Calculated properties

According to r2SCAN, BaSrHfPtO6 (No. 8) has an average distance between Sr and its 5 nearest neighbours of 2.754 Å and an average distance between Ba and its 5 nearest neighbours of 2.798 Å. At the r2SCAN level, Sr2HfPtO6 (C2/m) shows an average distance between Sr and its 5 nearest neighbours of 2.619 Å. According to HSE06, Sr2ScSbO6 (No. 12) has an average distance between Sr and its 5 nearest neighbours of 2.623 Å. At the r2SCAN level, Sr2RuCdO6 (No. 12) shows an average distance between Sr and its 5 nearest neighbours of 2.552 Å.